detailed balance with unit sticking on optB88-vdW//rev-vdW-DF2 gives AlH2(Me-amd) adsorbed on Al-terminated Ni2Al3(10-11) (Me-amd: N,N'-dimethylacetamidinate) (remark: the same calculation in rev-vdW-DF2 missed its lab check on binding energies) a log10(k$_{des}$/s⁻¹) at 200 °C of -10.4, a log10(k$_{des}$/s⁻¹) at 300 °C of -4.9 and a log10(k$_{des}$/s⁻¹) at 400 °C of -1.0.
detailed balance with unit sticking on r²SCAN+rVV10//rev-vdW-DF2 gives Hacac adsorbed on Ir(100) (Hacac: acetylacetone (enol)) (remark: the same calculation in rev-vdW-DF2 missed its lab check on binding energies) a log10(k$_{des}$/s⁻¹) at 200 °C of -8.9, a log10(k$_{des}$/s⁻¹) at 300 °C of -3.9 and a log10(k$_{des}$/s⁻¹) at 400 °C of -0.3.
detailed balance with unit sticking on r²SCAN+rVV10//rev-vdW-DF2 predicts that CH3 adsorbed on Al/Ru-terminated RuAl(110) (remark: the same calculation in rev-vdW-DF2 missed its lab check on binding energies; the slab's lower magnetic state isn't used) has a log10(k$_{des}$/s⁻¹) at 200 °C of -5.8, a log10(k$_{des}$/s⁻¹) at 300 °C of -1.9 and a log10(k$_{des}$/s⁻¹) at 400 °C of 0.8.
detailed balance with unit sticking on RPBE//rev-vdW-DF2 predicts that Al(N(CH3)2)Cl2 adsorbed on Al/Cu-terminated η2-CuAl(001) (axes b < c < a) (remark: the same calculation in rev-vdW-DF2 missed its lab check on binding energies) has a log10(k$_{des}$/s⁻¹) at 200 °C of 3.2, a log10(k$_{des}$/s⁻¹) at 300 °C of 5.8 and a log10(k$_{des}$/s⁻¹) at 400 °C of 7.6.
detailed balance with unit sticking on r²SCAN+rVV10//rev-vdW-DF2 predicts that CH$_{3}$Cl adsorbate on NiAl(100), Al-terminated (remark: the same calculation in rev-vdW-DF2 missed its lab check on binding energies) has a log10(k$_{des}$/s⁻¹) at 200 °C of 9.7, a log10(k$_{des}$/s⁻¹) at 300 °C of 10.5 and a log10(k$_{des}$/s⁻¹) at 400 °C of 11.1.
detailed balance with unit sticking on optB88-vdW//rev-vdW-DF2 gives SiF$_{3}$CH$_{3}$ on a C54 TiSi$_{2}$(131) surface terminated by both Si and Ti atoms (indexed with a < b < c) (remark: the same calculation in rev-vdW-DF2 missed its lab check on binding energies) a log10(k$_{des}$/s⁻¹) at 200 °C of 7.3, a log10(k$_{des}$/s⁻¹) at 300 °C of 8.7 and a log10(k$_{des}$/s⁻¹) at 400 °C of 9.7.
detailed balance with unit sticking on rev-vdW-DF2 gives ZrF$_{4}$ adsorbate on D0₂₃-type ZrAl$_{3}$(110), Al termination (remark: this method missed its lab check on binding energies) a log10(k$_{des}$/s⁻¹) at 200 °C of -4.8, a log10(k$_{des}$/s⁻¹) at 300 °C of -0.9 and a log10(k$_{des}$/s⁻¹) at 400 °C of 1.8.
detailed balance with unit sticking on r²SCAN+rVV10//rev-vdW-DF2 predicts that Mo(PF3)6 adsorbed on Mo/Si-terminated tetragonal MoSi2(110) (remark: the same calculation in rev-vdW-DF2 missed its lab check on binding energies) has a log10(k$_{des}$/s⁻¹) at 200 °C of 10.1, a log10(k$_{des}$/s⁻¹) at 300 °C of 11.3 and a log10(k$_{des}$/s⁻¹) at 400 °C of 12.2.
detailed balance with unit sticking on r²SCAN+rVV10//rev-vdW-DF2 predicts that Cu(acac)2 adsorbed on Al-terminated θ-CuAl2(001) (acac: acetylacetonate) (remark: the same calculation in rev-vdW-DF2 missed its lab check on binding energies; the surface itself rearranges) has a log10(k$_{des}$/s⁻¹) at 200 °C of -30.2, a log10(k$_{des}$/s⁻¹) at 300 °C of -21.4 and a log10(k$_{des}$/s⁻¹) at 400 °C of -15.3.